Crystal & Space group & Theory & Result \\
\hline
NaYTeS & R3m & r²SCAN with spin–orbit coupling & r²SCAN bandgap including SOC 1.26 eV \\
NaCa3PtO6 & R-3c, rhombohedral & DFT (r2SCAN) & magnetization 0.085 T; Fermi-level spin polarization -95 % \\
Na2Cr(AsO4)(CO3) & P21/m & r²SCAN+U & mean Na Bader volume 8.7 Å3; mean Cr Bader volume 8.1 Å3; mean C Bader volume 3.4 Å3; mean As Bader volume 7.7 Å3; mean O Bader volume 16.3 Å3 \\
FeRh4In3 & P4/mmm, tetragonal & DFT (r2SCAN) & worst-axis ρ0λ 36.1 ×10⁻¹⁶ Ω m² \\
Cr2TiO5 & Cmcm, orthorhombic & r²SCAN with spin–orbit coupling & magnetic anisotropy constant K 0.042 MJ/m³; magnetocrystalline anisotropy energy 0.012 meV per magnetic atom; spin magnetization μ₀M 0.79 T \\
Ac3O4Br & Cmcm, orthorhombic & hybrid DFT (HSE06) & theoretical minimum direct energy gap 4.27 eV; theoretical electronic band gap Eg with SOC included 4.14 eV; theoretical Eg^dir (with SOC) 4.14 eV \\
Y2Mg17 & R-3m, rhombohedral & DFT (r2SCAN) & bulk modulus B0 41 GPa \\
Ca7Ge2NbN9 & P2_1/m, monoclinic & DFT (r2SCAN) & mh* along b 0.78 m_0; m*h (∥ [10−1]) 2.5 m_0; hole eff. mass (21° from [101]) 24 m_0 \\
Mg3Al4 & R-3m, rhombohedral & DFT (r2SCAN) & shortest Al–Al distance 2.69 angstrom; dNN(Mg–Al) 2.79 angstrom \\
NiPt & P4/nmm & DFT (r2SCAN) & absorptive part of the interband relative permittivity at 0.5 eV 109; absorptive part of the interband relative permittivity at 0.75 eV 71; absorptive part of the interband relative permittivity at 1 eV 47; absorptive part of the interband relative permittivity at 1.25 eV 34; absorptive part of the interband relative permittivity at 1.5 eV 30; absorptive part of the interband relative permittivity at 2 eV 18 \\
Rb4MnBr7 & C2/m, monoclinic & r²SCAN+U+rVV10 & effective mass of electrons along the crystallographic a axis 3.4 m_0; effective mass of electrons along the crystallographic b axis 15 m_0; effective electron mass along c* 27 m_0 \\
Mg2Cu4Au3 & C2/m, monoclinic & DFT (r2SCAN) & dip position in the reflection spectrum 410 nm; reflectivity at the dip wavelength 45 % \\
Ir2S3 & Pbcn, orthorhombic & r²SCAN shifted to the HSE06 gap & refractive index for 589 nm light polarised parallel to the a-axis 4.35; refractive index at 589 nm for light polarized along b 4.75; nc(589 nm) 4.98 \\
Ba3Pt4Zn7 & C2/m, monoclinic & DFT (r2SCAN) & width of the hyperbolic region 0.00 eV; mean imaginary part of the interband dielectric function from 800 to 2500 nm 35 \\
MgPdPt & P6_3/mmc, hexagonal & DFT (r2SCAN) & Vzz at the Mg nucleus 0.59 ×10²¹ V/m²; asymmetry parameter η of the Mg EFG tensor 0.00; absolute value of the nuclear quadrupole coupling constant of magnesium 2.84 MHz; highest zero-field quadrupole resonance frequency of the Mg nuclei 0.851 MHz; Vzz at the Pd nucleus 5.17 ×10²¹ V/m²; asymmetry parameter η of the Pd EFG tensor 0.00 \\
La2ZnO2 & I4/mmm, tetragonal & DFT (r2SCAN) & Vzz at the La nucleus 5.00 ×10²¹ V/m²; asymmetry parameter η of the La EFG tensor 0.00; absolute value of the nuclear quadrupole coupling constant of lanthanum 24.9 MHz; highest zero-field quadrupole resonance frequency of the La nuclei 5.33 MHz; Vzz at the Zn nucleus 11.3 ×10²¹ V/m²; asymmetry parameter η of the Zn EFG tensor 0.00 \\
HfPd6Pt & P4/mmm & DFT (r2SCAN) & absorptive part of the interband relative permittivity at 0.5 eV 86; absorptive part of the interband relative permittivity at 0.75 eV 58; absorptive part of the interband relative permittivity at 1 eV 36; absorptive part of the interband relative permittivity at 1.25 eV 27; absorptive part of the interband relative permittivity at 1.5 eV 23; absorptive part of the interband relative permittivity at 2 eV 26 \\
LiMnO2 & Pmmn, orthorhombic & r²SCAN+U & Vzz at the Li nucleus 0.061 ×10²¹ V/m²; asymmetry parameter η of the Li EFG tensor 0.62; absolute value of the nuclear quadrupole coupling constant of lithium 0.059 MHz; highest zero-field quadrupole resonance frequency of the Li nuclei 0.031 MHz; Vzz at the Mn nucleus -1.15 ×10²¹ V/m²; asymmetry parameter η of the Mn EFG tensor 0.54 \\
Hg2RuF6 & C2/m, monoclinic & r²SCAN+rVV10 & absolute value of the spin moment μS at the Ru site (SOC included) 1.46 μB \\
CoBr2·6H2O & C2/m, monoclinic & hybrid DFT (HSE06) & maximum magnitude of the atomic-sphere moment μ(Co) 2.62 μB \\
Ag6AuIn & P4/mmm, tetragonal & DFT (r2SCAN) & bare Drude plasma energy 7.72 eV; minimum principal-axis bare plasma energy ħω_p,min 7.56 eV; −Re(ε)/Im(ε) at a wavelength of 633 nm 3.2; percentage of solar radiation absorbed by an opaque slab 13 %; luminous transmittance T_lum for a 10 nm thin film 42 %; width of the hyperbolic region 0.00 eV \\
Yb2IrIn8 & P4/mmm, tetragonal & DFT (r2SCAN) & absorptive part of the interband relative permittivity at 3 eV 9.7; absorptive part of the interband relative permittivity at 5 eV 6.1 \\
Na3SrEu2Sb3 & Amm2, orthorhombic & r²SCAN+rVV10 & absolute value of the nuclear quadrupole coupling constant of europium 223 MHz; highest zero-field quadrupole resonance frequency of the Eu nuclei 66.9 MHz \\
Sc6PdGa2 & Immm, orthorhombic & DFT (r2SCAN) & magnetization 0.028 T; Fermi-level spin polarization 8 % \\